Simulation summary

CoK2Cl4 in #14, (001)-oriented surface, K-terminated, with Cl beneath by r2SCAN+U+rVV10 -> E_surf 0.26 J/m^2
Ni2ScSi2 in #139, (101)-oriented surface, terminated by half a layer of Sc, with Ni beneath by r²SCAN -> E_surf 1.98 J/m^2
Ga2Fe3 in #166, (10-11)-oriented surface, Ga-terminated, with Fe beneath by r²SCAN -> E_surf 1.60 J/m^2
Cr2XeF10 in #2, (001)-oriented surface, F-terminated, with CrF, F, F, Xe and F beneath by r2SCAN+U+rVV10 -> E_surf 0.27 J/m^2
Zr2Ba3Se7 in #139, (001)-oriented surface, Se-terminated, with Ba beneath by r2SCAN+rVV10 -> E_surf 0.42 J/m^2
perovskite-type Rh3CeB, (111)-oriented surface, terminated by half a layer of B, with CeRh3 beneath by r²SCAN -> E_surf 1.88 J/m^2
IrSr3O6 in #14, (010)-oriented surface, O-terminated, with O and SrO beneath by r²SCAN -> E_surf 1.18 J/m^2
Bi2Sr2O5 in #62, (100)-oriented surface, O-terminated, with Bi beneath by r²SCAN -> E_surf 0.18 J/m^2
CrSmS3 in #62, (001)-oriented surface, S-terminated, with Sm beneath by r²SCAN -> E_surf 0.78 J/m^2
In2Pt3 in #194, (10-10)-oriented surface, Pt2In3-terminated, with 4 Pt beneath by r²SCAN -> E_surf 1.31 J/m^2
Dy2Ni3B6 in Cmmm, (221) surface, ending in 2 B over B by r²SCAN -> E_surf 1.96 J/m^2
La4GeBiTe2 in #10, (111)-oriented surface, La-terminated, with La2GeBiTe2 beneath by r2SCAN+rVV10 -> E_surf 0.66 J/m^2
In2Te in #63, (001)-oriented surface, In2Te-terminated, with In2Te beneath by r2SCAN+rVV10 -> E_surf 0.22 J/m^2
palmierite-type Ba3P2O8, (01-12)-oriented surface, BaO-terminated, with O beneath by r²SCAN -> E_surf 0.82 J/m^2
BaTe3 in P-421m, (100) surface, ending in Te over BaTe by r2SCAN+rVV10 -> E_surf 0.42 J/m^2
CdMgS2 in #115, (112)-oriented surface, CdMgS2-terminated, with CdMgS2 beneath by r²SCAN -> E_surf 0.57 J/m^2
SrAs2O4 in #5, (40-1)-oriented surface, As-terminated, with O, O, O, As, Sr, O and As beneath by r2SCAN+rVV10 -> E_surf 0.31 J/m^2
TlPd2Li in #139, (112)-oriented surface, TlPd2Li-terminated, with TlPd2Li beneath by r²SCAN -> E_surf 0.95 J/m^2
CoGeTe in #61, (010)-oriented surface, Ge-terminated, with Co beneath by r²SCAN -> E_surf 0.88 J/m^2
GaCaGe in #194, (10-10)-oriented surface, terminated by 0.5 Ca (out of 2 Ca), with Ga (out of GaGe), Ge (out of GaGe), 1.5 Ca (out of 2 Ca) and GaGe beneath by r²SCAN -> E_surf 1.02 J/m^2
Ba5P4 in #62, (100)-oriented surface, terminated by 2 Ba, with 2 Ba and P beneath by r2SCAN+rVV10 -> E_surf 0.66 J/m^2
CuTi2O10P2 in #14, (001)-oriented surface, Ti-terminated, with O beneath by r²SCAN -> E_surf 1.38 J/m^2
β-Mn-type Al2Mo3C, (100)-oriented surface, Mo-terminated, with Al beneath by r²SCAN -> E_surf 2.50 J/m^2
TiCr2 in Fd-3m, (100) surface, ending in half a plane of Cr over Ti by r²SCAN -> E_surf 3.26 J/m^2